Task: estimate the LAK on r2SCAN geometries result for cubic diamond (Fd-3m) with 3.12% substitution of C by Sn (dopant density 5.5×10²¹ cm⁻³) (neutral dopants in a periodic supercell, undoped r2SCAN lattice parameters, without SOC) (remark: not checked against measurements).
Answer: number of free carriers per dopant in the host's bands 0.00

Q: What does harmonic transition-state theory on rev-vdW-DF2 give for the reaction SiHCl3* → SiHCl2* + Cl* on Si-terminated NbSi2(10-12) precovered with 13.7 Si per nm² (1.53 nm² cell) (remark: this method missed its lab check on clean surfaces' barriers; the surface itself rearranges; the layer has a lower arrangement that the search missed)?
A: The log10 of the backward rate constant in s⁻¹ (300 °C, per site at unit coverages) is -3.1.

Task: estimate the r2SCAN result for a Zn atom (bonded to 4 O; 2.40 Å from the defect) at interstitial H (charge +1; as a hydroxyl; nearest metals Zn at 2.4 Å, Zn at 2.5 Å, Zn at 2.5 Å, Zn at 2.6 Å and Zn at 2.8 Å) in a-GaZnO (Ga:Zn = 1:5) (remark: not checked against measurements; a learned potential made the glass; includes a lasting rearrangement of the glass; without the cell's charged background, about 0.2 eV higher per unit of positive charge; with the core hole its sign may differ).
Answer: initial-state Zn 1s binding-energy shift (relative to its element's mean in the defect-free film) -0.17 eV and initial-state Zn 1s binding-energy shift (relative to the same atom without the defect) 0.04 eV

Task: estimate the r2SCAN on r2SCAN+rVV10 geometries result for an O atom (bonded to H and C; donating an H bond to O) of intact adsorbed hexafluoroacetylacetone (enol) on fluorinated monoclinic HfO2(001), with 7.6 bridging F per nm² (coverage 0.95 per nm²) (remark: one of several forms of this termination; the surface is metastable, as it has a lower form; at best metastable, as a reacted form is lower).
Answer: Bader charge of O (ground state) -1.20 e, Bader charge of O (with the core hole, counting its charge) -0.89 e and adsorbate's gain of Bader electrons with the core hole (which overstates the charge transfer) 0.22

Task: estimate the r2SCAN result for a Mg-on-Al substitution neighboring a B-on-Al substitution (MgAl–BAl) in wurtzite aluminum nitride (charge 0, Cs symmetry, local vibrational mode: the 2nd highest of 3) (remark: may lie within the host's longitudinal optical band).
Answer: isotope shift of the harmonic wavenumber (¹⁰B in place of ¹¹B at the defect's B) 24.3 cm-1

Q: What does transition-state theory with Eckart tunneling on ωB97M-V//ωB97X-D3(BJ) give for the gas-phase ligand exchange Al(CH3)2Cl + Si(CH3)3(N(CH3)2) → Al(N(CH3)2)(CH3)Cl + Si(CH3)4 (remark: not checked against measurements)?
A: The log10 of the rate constant in cm³ molecule⁻¹ s⁻¹ (100 °C, high-pressure limit) is -26.4, the log10 of the rate constant in cm³ molecule⁻¹ s⁻¹ (200 °C, high-pressure limit) is -24.6, the log10 of the rate constant in cm³ molecule⁻¹ s⁻¹ (300 °C, high-pressure limit) is -23.3 and the log10 of the rate constant in cm³ molecule⁻¹ s⁻¹ (400 °C, high-pressure limit) is -22.4.

Task: estimate the r2SCAN result for an O atom (bonded to 1 In, 1 Ga and 1 Zn; 3.69 Å from the defect) at interstitial H (charge +1; as a hydroxyl; nearest metals Ga at 2.4 Å, In at 2.8 Å, Ga at 2.8 Å, Ga at 3.0 Å and In at 3.1 Å) in amorphous In-Ga-Zn-O (In:Ga:Zn = 1:4:1) (remark: not checked against measurements; a learned potential made the glass; without the cell's charged background, about 0.2 eV higher per unit of positive charge; with the core hole its sign may differ).
Answer: initial-state O 1s binding-energy shift (relative to its element's mean in the defect-free film) -0.49 eV and initial-state O 1s binding-energy shift (relative to the same atom without the defect) 0.04 eV

Q: What does HISS give for a regular silicon-silicon bond near the interface of SiO₂ with (001) silicon (structural model 2) (1.9 Å into the Si from interface 1, total charge 0, reaction: Si-Si + NH3 → Si-NH2 + H-Si) (remark: one path at one site in one model; an end point may not be fully relaxed; not checked against measurements)?
A: The energy of the final state relative to the neutral site alone and NH3 in the gas is 0.08 eV.

Q: What does DD-PBE0 on HSE06 geometries give for a vanadium-on-Ti substitution in anatase (titanium dioxide) (charge 0, spin 1/2, about Cs symmetry, nucleus: V with 6 O at 1.77 to 2.08 Å, part of the defect and with the most spin)?
A: The net spin on the atom (in its Voronoi cell) is 0.956 electrons.

Task: estimate the r2SCAN ΔSCF on HSE06 geometries result for an In atom (bonded to 4 O at 2.04 to 2.32 Å and 1 Zn at 2.95 Å; 2.0 Å from the defect's centre; 7.0 Å into the amorphous In3GaZn2O8 from the interface) at an O vacancy (charge 0; 5.2 Å into the amorphous In3GaZn2O8 from the interface) in a stack of a-Al₂O₃/a-In₃GaZn₂O₈ stack (remark: atoms' shifts narrowly missed their lab check; one small model of the interface).
Answer: core-level In 3d binding-energy shift (relative to the mean line inside the amorphous In3GaZn2O8 without the defect) -0.11 eV

Q: What does TASK give for an O monovacancy near the interface of Al₂O₃-capped, As-terminated GaAs(001) (2.2 Å into amorphous Al₂O₃ from interface 1, the upper As-terminated GaAs(001) face against Al₂O₃, site bonded to 4 Al) (remark: one site in one model; a metastable level in HSE06; includes a wider rearrangement of the stack; not converged with the cell's size; the same calculation in HSE06 missed its lab check)?
A: The transition level above valence band of GaAs (+1/0) is 0.20 eV.

Q: What does PBE0-D3(BJ)//ωB97X-D3(BJ) give for the gas-phase dissociation Zr(NCO)(NMe2)3 → Zr(NCO)(NMe2)2 + NMe2 (remark: not checked against measurements)?
A: The bond dissociation energy at 0 K is 3.71 eV.

Task: estimate the r2SCAN result for C interstitial at the perfect screw (0°) dislocation in germanium [Fd3̄m, no. 227] (Burgers vector 1/2⟨110⟩, line along ⟨110⟩, core structure: glide set, reconstructed with a double period, one defect per 16.1 Å of line) (remark: not checked against measurements).
Answer: transition level above the bulk valence band (+1/0, in the bulk) 0.17 eV

Task: estimate the one-shot HSE06 on r2SCAN+rVV10 orbitals and geometries result for a free-standing Hf₀.₅Zr₀.₅O₂ slab (parent phase: tetragonal P42/nmc, orientation: (101), cation layers: 6) (indexed on a 3.6 × 3.6 × 5.2 Å cell, Hf and Zr in alternate planes, bare, doped with 1 N for O and 1 F for O per 45 Å² cell, dopants in the outermost cation layer) (remark: the same calculation in r2SCAN+rVV10 missed its lab check; the doped film is only metastable; the doped film is only metastable with the dopants in the middle).
Answer: segregation energy from the film's middle (negative if favorable) -0.903 eV per N

Task: estimate the r2SCAN on HSE06 geometries result for C on O's site next to Mg on Zr's site in monoclinic ZrO2 [P21/c] (charge 0, spin 1, on the O site with 3 Zr at a mean 2.09 Å, about C1 symmetry, nucleus: Zr with 6 O at 2.11 to 2.20 Å and 1 C at 2.36 Å, 2.36 Å from the atom with the most spin) (remark: the isotropic part is numerically unsure by about 3 MHz; the isotropic part lacks core polarization; in a test radical the isotropic part was over 25% off the all-electron value).
Answer: isotropic ⁹¹Zr hyperfine coupling a -27.5 MHz

Task: estimate the PBEsol on r2SCAN geometries result for Ru-site Pd in amorphous Ru₅₀Zr₅₀ (averaged over sites) (remark: the same calculation in r2SCAN missed its lab check; a learned potential made the glass; sites were chosen for an easy hop of the host's atom).
Answer: activation energy of the vacancy hop relative to Ru's own (barrier difference less binding) -0.16 eV

Task: estimate the LDA result for SrZrO₃ perovskite containing 1 strontium vacancy and 1 oxygen vacancy per 8 formula units (cell relaxed to zero stress, most favorable configuration found, in space group Pm, pseudocubic coordinate system with a ≤ b ≤ c) (remark: the same calculation in r2SCAN+rVV10 missed its lab check).
Answer: soft-mode frequency along a 220 cm-1, soft-mode frequency along b 222 cm-1, soft-mode frequency along c 216 cm-1, soft-mode share of the ionic permittivity along a 0.12, soft-mode share of the ionic permittivity along b 0.17 and soft-mode share of the ionic permittivity along c 0.23

Q: What does HSE06 on r2SCAN+rVV10 geometries give for an La_Hf + V_O complex at the (110)-plane 180° domain wall in Pca2₁ orthorhombic Hf₀.₅Zr₀.₅O₂ (tetragonal pattern switched across the wall, aligned polar layers, cations layer-ordered with planes alternating along c, charge state +1, defect positions (0, 0, 0) and (0.25, -0.25, -0.25) relative to the non-polar parent cell, O site of coordination 3, one defect per 74 Å² of wall, oxygen moving across the cation plane as the wall steps) (remark: not checked against measurements; the defect changes its form as the wall passes; a layer can be half reversed, so the wall's places are only nominal; the wall slides freely from some places; depends on the cell's width; uncorrected for its images' field, which can attract the wall)?
A: The highest overall climb for the wall to pass the defect (easier direction) is 1.092 eV and the highest overall climb for the wall to pass the defect (harder direction) is 1.535 eV.

Task: estimate the HSE06 result for S on C's site next to interstitial C in 4H-SiC [P63mc] (on the hexagonal site of C, net spin 0 μB at charge 0 and 1 μB at charge -1) (remark: it has rearranged away from the named sites).
Answer: mass-weighted displacement ΔQ between the charge states (0/-1) 1.08 amu^½ Å and largest displacement of an atom between the charge states (0/-1) 0.13 Å

Q: What does RPBE//r2SCAN+rVV10 give for the reaction F(g) → F(surface) on initially bare Si(111), with adatoms and rest atoms (2×2), after adsorbing 3.9 F per nm² (1.53 nm² cell) (remark: r2SCAN+rVV10 missed its lab check on metals)?
A: The mean reaction energy (from zero up to this coverage) is -5.37 eV.

Task: estimate the LAK ΔSCF on r2SCAN geometries result for an In atom (with a share of the trapped electrons; neighbours O at 2.15, 2.23, 2.25 and 2.31 Å; nearest metal Ga at 2.74 Å; 1.59 Å from the defect) at an O vacancy (charge 0; the missing O was bonded to 1 In and 2 Ga; nearest metals In at 1.6 Å, Ga at 1.7 Å, Ga at 2.4 Å, Ga at 3.2 Å and Ga at 3.7 Å) in a-InGaO (In:Ga = 1:2) (remark: not checked against measurements; a learned potential made the glass).
Answer: core-level In 3d binding-energy shift (relative to its element's mean in the defect-free film) -0.16 eV

Task: estimate the PBE0-D3(BJ)/SMD//B3LYP-D4 result for H₂O₂-mediated cleavage of the Ge–N bond in aqueous solution (O–O bond preserved, oxidised germanium nitride surface modelled as a GeF₃-NH₂ cluster) (3 additional explicit H₂O, etchant at 1 mol L⁻¹, associative reaction path) (remark: this method missed its lab check).
Answer: Gibbs energy barrier at 25 °C (largest rise from the reactants or any minimum reached first) 80.6 kJ/mol and log10 of the Eyring rate per bond in s⁻¹ (25 °C, 1 mol/L of etchant) -1.3

Task: estimate the HISS result for interstitial H in amorphous In-Sn-Zn-O with an In:Sn:Zn atomic ratio of 4:1:1 (structure 1, 150 atoms per cell) (remark: a learned potential made the glass; not checked against measurements).
Answer: transition level below conduction band (+1/-1, between each charge's most stable site, counting only the hydride at -1) -0.81 eV and transition level below conduction band (+1/-1, between each charge's most stable site) -0.54 eV

Task: estimate the LAK on r2SCAN geometries result for an O atom (bonded to 2 In and 1 Ga; 2.82 Å from the defect) at interstitial H (charge -1; as a hydroxyl; nearest metals Ga at 2.3 Å, In at 2.8 Å, In at 2.8 Å, In at 2.9 Å and Ga at 2.9 Å) in amorphous In-Ga-Zn-O (In:Ga:Zn = 2:3:1) (remark: such values missed their lab check; a learned potential made the glass; metals trap two of the electrons, and in HSE06 such forms are almost never as stable as charge +1; includes a lasting rearrangement of the glass).
Answer: quadrupole coupling C_Q of ¹⁷O 3.85 MHz

Task: estimate the harmonic transition-state theory on RPBE//rev-vdW-DF2 result for the reaction Sc(Me-amd)3* → Sc(CH3NC(CH3)NCH2)(Me-amd)2* + H* on Al/Sc-terminated Al3Sc(111) precovered with 6.9 CH3 per nm² (2.03 nm² cell, Me-amd: N,N'-dimethylacetamidinate) (remark: may be too fast, as any rise to the separated fragments isn't counted; the reactant is unbound in this method, so this means little).
Answer: log10 of the forward rate constant in s⁻¹ (200 °C) -4.2, log10 of the forward rate constant in s⁻¹ (300 °C) -1.2 and log10 of the forward rate constant in s⁻¹ (400 °C) 0.9

Q: What does ωB97M-V without VV10//ωB97X-D3(BJ) give for gaseous GeH3(hmds) (name: (bis(trimethylsilyl)amino)germane) (remark: not checked against measurements)?
A: The mean static electronic polarizability is 23.7 Å³.

Q: What does r2SCAN molecular dynamics give for the recoil ejection of AlF from the surface of α-Al₂O₃(0001) (initially bare) modified by replacing O with 2 F, 5.1 nm⁻² (Al at z_top − 1.70 Å (z_top = highest atom), AlF kicked as one unit along the outward normal with its shared ligands, bonded to the surface via 2 Al-O, 2 Al-F and 1 F-Al, A = 1.37 nm², T = 0 K, 16.07 eV recoil, single trajectory, fragment = kicked atoms + ligands that went with them − any that came off)?
A: The kinetic energy of the departing fragment along the normal (at 6.69 fs) is 13.28 eV, the kinetic energy of the departing fragment along the normal (at 14.1 fs) is 8.44 eV, the kinetic energy of the departing fragment along the normal (at 24.62 fs) is 4.96 eV, the kinetic energy of the departing fragment along the normal (at 35.84 fs) is 3.63 eV, the kinetic energy of the departing fragment along the normal (at 49.77 fs) is 3.20 eV and the kinetic energy of the departing fragment along the normal (at 63.32 fs) is 2.98 eV.

Q: What does LDA on r2SCAN+rVV10 geometries give for a shorted capacitor of polar (Pca21) Hf0.5Zr0.5O2 (001) between O-ended RuO2(100) electrodes (8 cation planes thick, ordered alloy, rutile RuO2 strained to fit the film, abrupt single-domain model, polarization counted from cubic fluorite, with 1/2 O removed and 1/2 F added for each outermost cation at its top interface, polarized away from the top interface) (remark: not checked against measurements; sensitive to spin)?
A: The out-of-plane electric field in the film (negative if it opposes the polarization) is -5.9 MV/cm.

Q: What does PBEsol give for the band of the symmetric C-H stretch of CH3 bonded to N (one mode per cell) at the reacting site after the step SiMe3(NMe2) → SiMe3* + NMe2* on bare Al(111) (1.1 nm² cell) (remark: the product may have lower forms)?
A: The mean length of the stretching bonds is 1.113 Å.

Q: What does rev-vdW-DF2 give for monolayer CdCl₂ on monolayer ZrSe₂ (parallel, AbC AbC stacking) (stacking written from the bottom layer up, anion sites capitalized, lattice mismatch fully accommodated by strain) (remark: not checked against measurements)?
A: The valence band maximum relative to the vacuum above is -5.741 eV and the conduction band minimum relative to the vacuum above is -5.264 eV.

Q: What does harmonic transition-state theory on optB88-vdW//rev-vdW-DF2 give for the reaction AlH3(N(CH3)3)* → AlH2(N(CH3)3)* + H* on Al-terminated γ-TiAl(110) precovered with 7.3 Br per nm² (1.37 nm² cell) (remark: the same calculation in rev-vdW-DF2 missed its lab check on clean surfaces' barriers; the layer has a lower arrangement that the search missed; the surface itself rearranges; counts from the reactant's rearranged layer; the top may be too high, as its layer is in a higher form than the reactant's; may include a further rebuilding of the surface; any barrier to entering the layer is left out; may be too fast, as any rise to the separated fragments isn't counted)?
A: The log10 of the reaction probability per collision from the gas (300 °C, if the layer doesn't block it) is 0.0.

Q: What does RPBE on r2SCAN geometries give for substitutional Cr on the Mo site at the maximum of the generalized stacking fault energy (GSFE) curve for 1/2[111̄] slip on the (112) plane in molybdenum [Im3̄m, no. 229] (remark: not checked against measurements; the guest's magnetic state differs between sites; this method finds another magnetic state)?
A: The segregation energy (on the site nearest the fault plane, negative if bound) is -0.162 eV.